Simulation summary

With optB88-vdW//rev-vdW-DF2, we obtain for the reaction MoO2(acac)2* → MoO2(acac)* + acac* on Mo(110) precovered with 4.6 H per nm² (1.75 nm² cell, acac: acetylacetonate) (remark: the same calculation in rev-vdW-DF2 missed its lab check on clean surfaces' barriers; the barrier may be too high, as the path starts above the reactants' lowest state; only an estimate, as no saddle converged; further bonds break past the saddle) an apparent activation energy relative to the gas-phase reactant of -4.86 eV and a difference in gas-referenced transition-state energy between the covered and clean surfaces (covered − clean) of 1.06 eV.

Calculations on a bilayer of GaSe-type GaInSe2 (Se-In-Ga-Se from the bottom) on GaSe-type GaInSe2 (Se-Ga-In-Se from the bottom) in AbbA CbbC stacking (sites lettered from the bottom, anions in capitals) with r²SCAN+rVV10 (remark: not checked against measurements) yield an E<sub>rel</sub> vs. AbbA BaaB stacking of 4.04 meV per unit cell, a vertical distance between the nearest atomic planes of adjacent layers of 3.191 Å and a wavenumber of the rigid-layer breathing mode of 22.4 cm-1.

With PBEsol ΔSCF on r²SCAN+rVV10 geometries, we obtain for a C atom (in C4F5; bonded to 2 C and F) of reacted hexafluorobutadiene (split into C4F5 (on Si) and F (on Si)) on (2×1)-reconstructed Si(100) surface with each dimer atom capped by one F (coverage 0.85 per nm²) (remark: not checked against measurements; other products may be lower) a core-level shift of C 1s relative to C bonded to 2 C and F in gaseous C<sub>4</sub>F<sub>6</sub> of -1.01 eV.

With PBEsol ΔSCF on r²SCAN+rVV10 geometries, we obtain for a C atom (bonded to 3 H and N; one of 2 alike) of intact adsorbed HNMe2 on clean GaN(10-10) slab (coverage 1.01 per nm²) (remark: its lab check passed, but had no case like this) a C 1s BE (vs. E<sub>vac</sub> of the adsorbate-free surface, one-point calibration to experiment) of 291.40 eV.

With HSE06 on r²SCAN geometries, we obtain for an In atom (neighbours O at 2.13, 2.20, 2.23 and 2.27 Å; H at 1.79 Å; nearest metal Ga at 2.97 Å; 1.79 Å from the defect) at an O vacancy with one H 2.7 Å away (charge 0; as H on metal; the missing O was bonded to 1 In, 1 Ga and 2 Zn; the metals nearest to the vacant site are Ga at 1.7 Å, In at 2.0 Å, Zn at 2.8 Å, Zn at 3.0 Å and Zn at 3.0 Å) in amorphous In-Ga-Zn oxide (In:Ga:Zn = 3:1:2) (remark: not checked against measurements; a learned potential made the glass; it may ionize in a larger cell; this method's Ga and In couplings were 30 to 70% too small in two measured radicals; the isotropic part lacks core polarization; this form is never the stable one in HSE06) an isotropic part of the ¹¹⁵In hyperfine tensor of 496 MHz, a ¹¹⁵In hyperfine coupling tensor principal component (smallest in magnitude) of 427 MHz, a middle eigenvalue of the In-115 hyperfine matrix (ordered by magnitude) of 431 MHz and a ¹¹⁵In hyperfine interaction along the principal axis of strongest coupling of 630 MHz.

Calculations on the reaction N2H4 → NHNH2* + H* (dissociative adsorption) on unpassivated Ti(0001) surface (1.19 nm² cell) with RPBE//r²SCAN+rVV10 (remark: not checked against measurements; its electronic state is in doubt; r2SCAN+rVV10's magnetism here may be an artefact) yield a reaction energy relative to the separated reactants of -2.79 eV.

Calculations on the oxidation of the Si–Si bond in the silicon cluster model SiH(SiH<sub>3</sub>)<sub>2</sub>-SiH<sub>3</sub> by HO<sub>2</sub>⁻ in aqueous solution (no further explicit waters, etchant at 1 mol/L, multistep oxidation) with r²SCAN-D4/SMD//B3LYP-D4 (remark: this method missed its lab check; no saddle was found, so a constrained structure stands in for it; in ωB97M-V/SMD it lies below a neighboring minimum, so is no barrier from that side; with so few waters the separated reactants lie too high, so the etchant seems too reactive) yield an activation free energy from the separated reactants to the first transition state (Si–O bond formation) at 25 °C of 15.5 kJ/mol.

With rev-vdW-DF2, we obtain for the band of the C-H stretch of CH3 bonded to N (the highest in wavenumber of 3 such; 2 modes per cell) at the reacting site before the step NMe2* + H* → HNMe2 (earlier: HNMe2 dissociates at a bond to H) on uncovered (111) face of iridium (1.0 nm² cell) (remark: not checked against measurements) an I<sub>IR</sub> per cell (E ⊥ surface) of 33 km/mol.

With r²SCAN ΔSCF on r²SCAN+rVV10 geometries, we obtain for a W atom (in F6W; bonded to 6 F, and to O of the surface) of reacted WF6 (turned into F6OW (with O from the slab, on Al)) on (10-10)-oriented AlN whose outermost Al atoms each carry one OH and whose outermost N atoms each carry one H (coverage 1.08 per nm²) (remark: not checked against measurements; the surface is metastable, as it has a lower form; other products may be lower; less sure for a transition metal in a compound) an initial-state part of BE(W 4f7/2) − BE(4f7/2 of W bonded to 6 F in WF<sub>6</sub> gas) of -2.13 eV.

With HSE06 ΔSCF on r²SCAN+rVV10 geometries, we obtain for an O atom (bonded to H and O, and to Ti of the surface) of intact adsorbed H2O2 on hydroxylated anatase TiO<sub>2</sub>(001) slab with 4.7 terminally bound OH per nm² of surface (coverage 0.78 per nm²) (remark: the real surface's full reconstruction is left out; less sure, as electrons probably drifted into a level that the hole pulls down) an O 1s BE (vs. E<sub>vac</sub> of the adsorbate-free surface, one-point calibration to experiment) of 540.38 eV and a binding energy offset of the oxygen 1s photoemission peak from the substrate's own peak of 4.63 eV.

Calculations on HfS2 (P-3m1) with P on 1.04% of the S sites (3.1×10²⁰ cm⁻³) (bulk layered crystal, periodic array of neutral dopants, at the undoped r2SCAN+rVV10 lattice, no spin-orbit coupling) with TASK on r²SCAN+rVV10 geometries (remark: not checked against measurements) yield a computed mean position of the minority-spin P p level in the band gap with respect to the valence band top of 0.60 eV, a computed minimum energy of the minority-spin P p impurity band in the band gap, measured from the valence-band edge of 0.58 eV, a computed highest energy of the minority-spin P p-like gap state above the top of the valence band of 0.62 eV, an occupancy of the minority-spin in-gap P p level of 0.0 % and a P site projection of the spin-minority P p-derived gap state of 37 %.

Calculations on the reaction Pb* + 2 F* + 2 SiH4(g) → Pb vacancy + PbH2(g) + 2 SiH3F(g) at a top Pb atom (originally bonded to 7 F) on β-PbF<sub>2</sub>(111) surface (1.35 nm² cell) with rev-vdW-DF2//r²SCAN+rVV10 (remark: r2SCAN+rVV10 missed its lab check on which materials etch; may include a rearrangement of the surface; the vacancy's form may be peculiar to r2SCAN+rVV10) yield an energy of the overall reaction per atom removed of 3.33 eV.